Mn at the Σ9 (114)[1-10] symmetric tilt grain boundary in bcc Mo, substituting for Mo, 4.75 solute atoms per nm²; DFT-r2SCAN (remark: the functionals differ on the solute's moment); m_Mn, magnetic moment of the Mn solute 2.25 μB